Calculated properties

Calculations on orthorhombic La1 Nb1 Ni10 [Pmmm] with DFT (r2SCAN) yield a Ni–Ni nearest-neighbor distance of 2.30 Å, a shortest Nb–Ni bond length of 2.59 Å and a shortest La–Ni bond length of 2.85 Å.
With r2SCAN+rVV10, we obtain for orthorhombic C4H5NO3 [P212121] a shortest H–O bond length of 1.01 Å, a shortest C–H bond length of 1.09 Å, a shortest C–O bond length of 1.21 Å and a shortest O–N bond length of 1.36 Å.
Calculations on orthorhombic ordered Ba1.5Sr1.5Mg [Immm] with DFT (r2SCAN) yield a shortest Sr–Mg bond length of 3.66 Å, a shortest Ba–Mg bond length of 3.70 Å and a shortest Ba–Sr bond length of 4.22 Å.
With r2SCAN+rVV10, we obtain for orthorhombic As1 Br2 Se4 Tl5 [Amm2] a shortest As–Se bond length of 2.32 Å, a shortest Tl–Se bond length of 3.05 Å and a shortest Tl–Br bond length of 3.12 Å.
Calculations on monoclinic In2 O14 P4 Sr1 [C2/c] with DFT (r2SCAN) yield a shortest P–O bond length of 1.49 Å, a shortest In–O bond length of 2.11 Å and a shortest Sr–O bond length of 2.66 Å.
Calculations on orthorhombic Rh1 Te2 Y6 [Pnma] with r2SCAN+rVV10 yield a shortest Y–Rh bond length of 2.90 Å and a shortest Y–Te bond length of 3.05 Å.
With r2SCAN+rVV10, we obtain for triclinic C13H13F2IN2 [P-1] a shortest C–H bond length of 1.08 Å, a shortest C–N bond length of 1.34 Å, a shortest C–F bond length of 1.35 Å, a C–C nearest-neighbor distance of 1.38 Å and a shortest C–I bond length of 2.11 Å.
With DFT (r2SCAN), we obtain for Mn2Fe5 [P-1] a Fe–Fe nearest-neighbor distance of 2.41 Å and a shortest Mn–Fe bond length of 2.52 Å.